Simulation summary

compound  symmetry  system  theory  remark  result
Co2PtPdSi2  P4mm  +0.75% uniaxial strain parallel to [110]  SCAN  -  mean density of states in a window of roughly ±0.2 eV centred on EF 0.671 states/eV per atom
BaRhAs2  R-3m  -  GGA-PBEsol  -  mean density of states in a window of roughly ±0.2 eV centred on EF 0.421 states/eV per atom; average band velocity magnitude at EF 5.586 10⁵ m/s; direction-averaged ωp 4.115 eV; ωp (basal plane) 4.561 eV; Drude ħω_p (c-axis component) 3.031 eV; direction-averaged resistivity scaling figure of merit (ρ0λ) 17.70 10⁻¹⁶ Ω m²
MgZr3N  Pmmm  -  HSE  -  mean density of states in a window of roughly ±0.2 eV centred on EF 0.347 states/eV per atom
cadmium selenide  Fm-3m  -  MS2  -  mean density of states in a window of roughly ±0.2 eV centred on EF 0.234 states/eV per atom; average band velocity magnitude at EF 3.456 10⁵ m/s
PtCu3  Pmmm  -  LDA  -  mean density of states in a window of roughly ±0.2 eV centred on EF 0.344 states/eV per atom; average band velocity magnitude at EF 6.821 10⁵ m/s
HfMoSi2C4  P3m1  -  LDA+SOC  doubtful: the average over energy may be far from the value at the Fermi level itself, and can even change the other way  mean density of states in a window of roughly ±0.2 eV centred on EF 0.361 states/eV per atom
AuCu2Zn  P4/mmm  -  HISS  -  mean density of states in a window of roughly ±0.2 eV centred on EF 0.258 states/eV per atom; average band velocity magnitude at EF 11.40 10⁵ m/s
GaP  P-6m2  -  r²SCAN  -  mean density of states in a window of roughly ±0.2 eV centred on EF 0.360 states/eV per atom; average band velocity magnitude at EF 11.21 10⁵ m/s; E − EZB 668.1 meV/atom
ordered LaAl0.25Ga0.75  Cm  (001) biaxial strain, ε = -2%  vdW-DF3-opt1  -  mean density of states in a window of roughly ±0.2 eV centred on EF 0.989 states/eV per atom
V4SnB2Se  P-6m2  with the lattice vectors of V4SnC2Se  GGA-PBEsol  -  mean density of states in a window of roughly ±0.2 eV centred on EF 0.567 states/eV per atom
TiTa2N  P4/nmm  with the lattice vectors of TiV2N  SCAN  -  mean density of states in a window of roughly ±0.2 eV centred on EF 0.489 states/eV per atom
HfZrTiTe6  P3m1  -  r²SCAN+rVV10  -  mean density of states in a window of roughly ±0.2 eV centred on EF 0.315 states/eV per atom
Y3GaN  Pm-3m  -0.8% uniaxial strain parallel to [001]  r²SCAN+SOC  -  mean density of states in a window of roughly ±0.2 eV centred on EF 0.364 states/eV per atom; ΔE vs. the undeformed cell 0.817 meV/atom; uniaxial normal stress (compression negative) -1.556 GPa
Ti3Ge  Pm-3m  -  HSE  -  mean density of states in a window of roughly ±0.2 eV centred on EF 0.696 states/eV per atom
NiAuBi3  P21/m  -  rev-vdW-DF2  -  mean density of states in a window of roughly ±0.2 eV centred on EF 0.456 states/eV per atom
Ti4Ga3Hg  I4/mmm  with the lattice vectors of Ti4Cu3Hg  HSE  -  mean density of states in a window of roughly ±0.2 eV centred on EF 0.454 states/eV per atom
TiCu3S4  I-42m  -  HSE  -  mean density of states in a window of roughly ±0.2 eV centred on EF 0.729 states/eV per atom
SrAg2P2  I4/mmm  with the lattice vectors of SrPd2P2  HSE  -  mean density of states in a window of roughly ±0.2 eV centred on EF 0.085 states/eV per atom
VPdGeSi  Pmn21  -  HISS  -  mean density of states in a window of roughly ±0.2 eV centred on EF 0.303 states/eV per atom
Sr2Au3Pb  R-3m  with the lattice vectors of Sr2Au3Ge  r²SCAN  doubtful  mean density of states in a window of roughly ±0.2 eV centred on EF 0.373 states/eV per atom
TiTaCuC  R3m  -  GGA-PBEsol  -  mean density of states in a window of roughly ±0.2 eV centred on EF 0.508 states/eV per atom; average band velocity magnitude at EF 2.459 10⁵ m/s; polycrystalline shear modulus in the Voigt-Reuss-Hill approximation 45.67 GPa; Hill-averaged Young's modulus 126.0 GPa; second-order elastic constant C11 318.4 GPa; second-order elastic constant C12 122.3 GPa
Cu2ZnGeSe2Te2  Fmm2  -  TM  -  mean density of states in a window of roughly ±0.2 eV centred on EF 0.094 states/eV per atom
NbMoSe2Te2  P3m1  -  BEEF-vdW  -  mean density of states in a window of roughly ±0.2 eV centred on EF 0.549 states/eV per atom; maximum site-projected spin moment 0.000 μ_B
Ni2CuGa3  P-3m1  on the lattice of Ni2CuAl3  SCAN  -  mean density of states in a window of roughly ±0.2 eV centred on EF 0.277 states/eV per atom